{"formula": "gaseous PbF", "case": "name: lead monofluoride", "xc": "ωB97M-V without VV10//ωB97X-D3(BJ)", "remark": "not checked against measurements", "mean electronic polarisability at zero frequency [Å³]": 7.22}
{"formula": "bare, distorted (100) surface of cubic TaN", "case": "intact adsorbed HfCl4, adsorbate coverage of 0.65 per nm²", "xc": "r²SCAN on r²SCAN+rVV10 geometries", "remark": "the thin slab distorts; the surface is metastable, as it has a lower form", "Φ (with adsorbate) [eV]": 3.55}
{"formula": "bare Mo(110) surface", "case": "reaction [C5H7O2]* + Mo(PhEt)2 → [C5H7O2]Mo(PhEt)* + PhEt (Mo(PhEt)2 = bis(ethylbenzene)molybdenum) at a full inhibitor layer of acetylacetone (enol) (bound by Hacac → C5H7O2* + ½ H2; 3.3 per nm²), less one molecule per cell,, 1.54 nm² of surface per supercell", "xc": "r²SCAN+rVV10", "remark": "not checked against measurements; from a constrained structure, not a true saddle", "E_TS relative to the separated reactants [eV]": 1.18, "E_TS − E_IS, with the adsorbed state as initial state (IS) [eV]": 2.12}
{"formula": "elementary step CH3CH(OH)CH2NCH2* → CH3CH(O)CH2NCH2* + H* on the Ni-terminated (100) surface of δ-Ni2Si (axes b < a < c)", "xc": "optB88-vdW//rev-vdW-DF2", "remark": "not checked against measurements", "reaction energy with each species adsorbed separately [eV]": -0.46}
{"formula": "the gas-phase reaction Fe(CO)4(N2) → Fe(CO)3(N2) + CO", "xc": "PBE0-D3(BJ)", "Fe-C bond length to the leaving ligand in the reactant [Å]": 1.797, "cumulative Wiberg-Mayer bond order of the leaving ligand to the remaining fragment": 0.76, "relaxed force constant of the bond that breaks [N/m]": 272, "Bader charge of the leaving ligand in the reactant [e]": -0.18, "vertical bond dissociation energy, electronic energy only [kJ/mol]": 212}
{"formula": "zinc-blende InP", "sg": "F-43m", "case": "O on P's site, charge +1, no free-carrier scattering, 1e20 defects/cm³, 300 K, relaxation-time approximation", "xc": "HSE06 (partly with r²SCAN force constants) + T-matrix and Boltzmann transport", "remark": "the same calculation in r2SCAN missed its lab check on dopants that give free carriers; the defect's scattering is probably a little low; the change in the bonds probably reaches beyond the atoms calculated", "phonon frequency at 50% thermal conductivity accumulation [THz]": 1.4, "phonon MFP at 50% thermal conductivity accumulation [nm]": 600}
{"formula": "one Ti atom on free-standing monolayer GaS with one S vacancy in the upper face", "case": "where it lands from above", "xc": "r²SCAN+rVV10", "remark": "this method missed its lab check", "height above the mid-plane of the sheet [Å]": 2.84}
{"formula": "Ni-Al compound NiAl", "sg": "#221", "case": "ledge along [011] on the (100) surface terminated by the Al layer, unreconstructed, one layer high, from the vicinal (2 -1 1) surface with terraces 4.0 Å wide, second lowest-energy edge termination in PBEsol at midway chemical potentials, whose least coordinated atom is Ni with 8 neighbours, with 1 fewer Al atom per period than the crystal and its terraces would have", "xc": "r²SCAN+rVV10 on rescaled PBEsol geometries", "remark": "this method missed its lab check", "step energy per repeat unit at the midpoint of the pure-element chemical potential limits [meV]": 606, "step formation energy β per unit length (chemical potentials halfway between the elemental limits) [meV/Å]": 150.1, "step energy per repeat unit under Ni-rich conditions (Δμ_Ni = 0 relative to elemental Ni) [meV]": -82, "step energy per repeat unit under Al-rich conditions (Δμ_Al = 0 relative to elemental Al) [meV]": 1295}